Simulation summary

Compound	Symmetry	System	Functional	Remark	net magnetization [μB per atom]
CrFe3Te4	P-43m	-3% biaxial strain in the (001) plane	r²SCAN	-	1.37
V5S8 (vanadium sulfide)	C2/m, No. 12	+1.5% biaxial strain parallel to (100)	TM	-	0.68
Mn-Ni-Sn compound MnNiSn4	P4/mmm, No. 123	-	BEEF-vdW	not the ground state	0.57
MnS	P63mc	on the lattice of MgS	LDA+SOC	-	2.45
CsMnFeCl6	P312	-	r²SCAN	not the ground state	1.10
Mn2CrTe6 (manganese chromium telluride)	C2/m, No. 12	-	HSE	-	1.00
Fe2CoB2	Immm	-	GGA-PBEsol	-	0.76
Rb2LiNiF6	Fm-3m	spins alternating (001) planes	r²SCAN-L	-	0.00
W-Co-Al compound WCo2Al	Fm-3m, No. 225	keeping the TaCo2Al lattice	r²SCAN	-	0.73
Sr2DyBiO6 (strontium dysprosium bismuth oxide)	Fm-3m, No. 225	under 4 GPa	GGA-PBEsol	-	0.50
ordered VSnS3.5Se0.5	P3m1, No. 156	keeping the Nb2Sn2S7Se lattice	rVV10	-	0.17
VTe2	P63mc	-	SOGGA11	-	0.08
CrCu2ZnN (chromium copper zinc nitride)	P4/mmm, No. 123	(001) biaxial strain, ε_∥ = -4.5%, ε_⊥ = 0	HSE	-	0.62
ScMnAsO	P4/nmm	spins up-up-down-down	HSE	-	0.03
Cr-Co-Sn compound Cr2Co3Sn2	R3m, No. 160	+2% biaxial strain parallel to (0001)	v2-sregTM	-	0.73
MgRhF6 (magnesium rhodium fluoride)	P3, No. 143	-	r²SCAN	-	0.12
CrAsSe4	C2/m	spins parallel	MVS	-	0.36
TaMnPd6	P4/mmm	at 10 GPa	r²SCAN	-	0.58
CdIrF6	R-3	-	HSE	-	0.12
Ir-Co compound IrCo4	I4/m, No. 87	-	r²SCAN	-	1.65
VLuPO	Pmma, No. 51	-	WC	-	0.00
Rb2BaIrO4	P-4m2	-	HSE	-	0.00
Ta5VCoSb (tantalum vanadium cobalt antimonide)	Pmm2, No. 25	-	r²SCAN	-	0.33
Co-Pt compound Co7Pt	Fm-3m, No. 225	+1% biaxial strain parallel to (001)	DFT-LDA	-	1.46